In2Fe2STe3 (#156) / r2SCAN / magnetic moment: 0.75 μB per atom